Simulation summary

Task: estimate the DD-PBE0 result for F on O's site in amorphous In-Ga oxide (In:Ga = 1:2) (at an O site originally bonded to Ga at 1.85 Å, In at 2.12 Å, In at 2.19 Å, Ga at 2.21 Å) (remark: a learned potential made the glass; not checked against measurements; one site in one model).
Answer: reaction energy ΔE for V_O (charge 0) + ½F2 → filled site (charge +1) with EF at the conduction band minimum (negative if favourable) -3.66 eV and reaction energy ΔE for V_O (charge +2) + ½F2 → filled site (charge +1) with EF at the conduction band minimum (negative if favourable) -5.39 eV

Q: What does r2SCAN meta-GGA give for fluorine substituting for oxygen in amorphous indium gallium zinc oxide (In:Ga:Zn = 3:1:1) (where the removed O had bonds to Ga (1.86 Å), Zn (2.06 Å) and In (2.34 and 2.48 Å)) (remark: a learned potential made the glass; not checked against measurements; one site in one model)?
A: The reaction energy ΔE for V_O (charge 0) + ½F2 → filled site (charge +1) with EF at the conduction band minimum (negative if favourable) is -5.44 eV and the reaction energy ΔE for V_O (charge +2) + ½F2 → filled site (charge +1) with EF at the conduction band minimum (negative if favourable) is -3.42 eV.

Q: What does HSE06 (relaxed in HSE06) give for a single N-for-O substitution in a low-density model of amorphous InGaZnO4 at 4.75 g/cm³ (on O site, pre-defect bond distances to Ga/In/In = 1.82/2.06/2.11 Å) (remark: a learned potential made the glass; not checked against measurements, and a related check on crystals missed; one site in one model)?
A: The reaction energy ΔE for V_O (charge 0) + ½N2 → filled site (charge -1) with EF at the conduction band minimum (negative if favourable) is 1.02 eV and the reaction energy ΔE for V_O (charge +2) + ½N2 → filled site (charge -1) with EF at the conduction band minimum (negative if favourable) is 0.41 eV.

Task: estimate the HSE06 (relaxed in HSE06) result for fluorine substituting for oxygen in amorphous indium gallium zinc oxide (In:Ga:Zn = 5:1:6) (on O site, pre-defect bond distances to Ga/In/In = 1.84/2.06/2.16 Å) (remark: a learned potential made the glass; not checked against measurements; one site in one model; includes a lasting rearrangement of the glass).
Answer: reaction energy ΔE for V_O (charge 0) + ½F2 → filled site (charge +1) with EF at the conduction band minimum (negative if favourable) -3.50 eV and reaction energy ΔE for V_O (charge +2) + ½F2 → filled site (charge +1) with EF at the conduction band minimum (negative if favourable) -4.29 eV

Task: estimate the HSE06 (relaxed in HSE06) result for N on O's site in amorphous In-Ga-Zn oxide (In:Ga:Zn = 2:3:1) (at an O site originally bonded to Ga at 1.95 Å, Ga at 2.12 Å, In at 2.13 Å, In at 2.30 Å) (remark: a learned potential made the glass; not checked against measurements, and a related check on crystals missed; one site in one model).
Answer: reaction energy ΔE for V_O (charge 0) + ½N2 → filled site (charge -1) with EF at the conduction band minimum (negative if favourable) -0.33 eV and reaction energy ΔE for V_O (charge +2) + ½N2 → filled site (charge -1) with EF at the conduction band minimum (negative if favourable) -0.74 eV

Task: estimate the HISS result for nitrogen substituting for oxygen in amorphous indium gallium zinc oxide (In:Ga:Zn = 1:3:2) (O site originally coordinated by two Ga at 1.82 and 1.83 Å and one Zn at 1.99 Å) (remark: a learned potential made the glass; not checked against measurements, and a related check on crystals missed; one site in one model).
Answer: reaction energy ΔE for V_O (charge 0) + ½N2 → filled site (charge -1) with EF at the conduction band minimum (negative if favourable) -0.84 eV and reaction energy ΔE for V_O (charge +2) + ½N2 → filled site (charge -1) with EF at the conduction band minimum (negative if favourable) -3.45 eV

Task: estimate the HSE06 (relaxed in HSE06) result for Cl on O's site in amorphous Ga-Zn oxide (Ga:Zn = 5:1) (at an O site originally bonded to Ga at 1.90 Å, Ga at 1.92 Å, Zn at 2.01 Å, Zn at 2.12 Å) (remark: a learned potential made the glass; not checked against measurements; one site in one model).
Answer: reaction energy ΔE for V_O (charge 0) + ½Cl2 → filled site (charge +1) with EF at the conduction band minimum (negative if favourable) -0.47 eV and reaction energy ΔE for V_O (charge +2) + ½Cl2 → filled site (charge +1) with EF at the conduction band minimum (negative if favourable) -2.20 eV

Task: estimate the DD-PBE0 result for Cl on O's site in amorphous Ga-Zn oxide (Ga:Zn = 1:2) (at an O site originally bonded to Ga at 1.83 Å, Ga at 1.85 Å, Zn at 1.99 Å) (remark: a learned potential made the glass; not checked against measurements; one site in one model; includes a lasting rearrangement of the glass).
Answer: reaction energy ΔE for V_O (charge 0) + ½Cl2 → filled site (charge +1) with EF at the conduction band minimum (negative if favourable) -1.21 eV and reaction energy ΔE for V_O (charge +2) + ½Cl2 → filled site (charge +1) with EF at the conduction band minimum (negative if favourable) -3.80 eV

Task: estimate the HISS result for the N_O defect in a-In-Zn-O (In/Zn = 5/1) (site average) (remark: a learned potential made the glass; not checked against measurements, and a related check on crystals missed; the sites that gave a value needn't be typical).
Answer: reaction energy ΔE for V_O (charge +2) + ½N2 → filled site (charge -1) with EF at the conduction band minimum (negative if favourable) 0.93 eV and reaction energy ΔE for V_O (charge 0) + ½N2 → filled site (charge -1) with EF at the conduction band minimum (negative if favourable) 0.56 eV

Q: What does DD-PBE0 give for N on O's site in amorphous In-Ga-Zn oxide (In:Ga:Zn = 1:1:4) (at an O site originally bonded to Ga at 1.82 Å, Zn at 1.90 Å, Zn at 1.94 Å) (remark: a learned potential made the glass; not checked against measurements, and a related check on crystals missed; one site in one model)?
A: The reaction energy ΔE for V_O (charge 0) + ½N2 → filled site (charge -1) with EF at the conduction band minimum (negative if favourable) is -0.05 eV and the reaction energy ΔE for V_O (charge +2) + ½N2 → filled site (charge -1) with EF at the conduction band minimum (negative if favourable) is -1.42 eV.

Q: What does HSE06 hybrid DFT give for chlorine substituting for oxygen in amorphous indium gallium zinc oxide (In:Ga:Zn = 3:2:1) (at an O site with original Ga–O bonds of 1.88 and 1.89 Å and In–O bonds of 2.25 and 2.29 Å) (remark: a learned potential made the glass; not checked against measurements; one site in one model)?
A: The reaction energy ΔE for V_O (charge 0) + ½Cl2 → filled site (charge +1) with EF at the conduction band minimum (negative if favourable) is -0.92 eV and the reaction energy ΔE for V_O (charge +2) + ½Cl2 → filled site (charge +1) with EF at the conduction band minimum (negative if favourable) is -1.33 eV.

Task: estimate the DD-PBE0 result for nitrogen substituting for oxygen in amorphous indium gallium zinc oxide (In:Ga:Zn = 1:2:1) (site: O, original first shell: 3 Zn at 1.93/1.94/2.01 Å + 1 Ga at 2.02 Å) (remark: a learned potential made the glass; not checked against measurements, and a related check on crystals missed; one site in one model).
Answer: reaction energy ΔE for V_O (charge 0) + ½N2 → filled site (charge -1) with EF at the conduction band minimum (negative if favourable) 0.15 eV and reaction energy ΔE for V_O (charge +2) + ½N2 → filled site (charge -1) with EF at the conduction band minimum (negative if favourable) -0.43 eV